When the (010) surface of Ga3Al2P4Sb in Cm (7.9 Å film) is calculated with LDA (remark: doubtful: it includes the strain energy of another functional's geometry), the surface energy is 0.92 J m⁻².
We ran GW (G₀W₀@r²SCAN) on Ca2H3Br in No. 164 and found that its calculated bandgap is 3.79 eV.
When a neutral H interstitial in YNi12 in I4/mmm (26-atom cell, from the pure elements) is calculated with PBEsol, the formation energy is -0.47 eV.
When As substituting for Si (site 3 of 3) in 5H-CaAlSi in P-6m2 (1 in 20) is calculated with MACE-MPA-0 (machine-learned potential), the energy of substitution is -0.42 eV.
When the (010) facet of Zn3CdMgTe5 in No. 8 (6.6 Å thick layer) is calculated with HSE06, the electron affinity (EA) is 3.29 eV.
When Sn replacing Sb in RhSbSe in No. 198 (1 in every 16 substituted) is calculated with MS0, the calculated largest gap near E_F is 0.808 eV and the calculated occupied-unoccupied gap is 0.000 eV.
When the (10-10) facet of InCoSc3 in No. 194 (5.9 Å thick layer) is calculated with r²SCAN+rVV10 (remark: doubtful: it includes the strain energy of another functional's geometry), the surface energy is 1.24 J m⁻².
When Ca replacing Ba (site 1 of 2) in InHf2Ba3O9 in No. 164 (1 in every 6 substituted) is calculated with PBEsol, the electronic density of states near the Fermi level (within about 0.4 eV) is 0.772 states/eV per atom.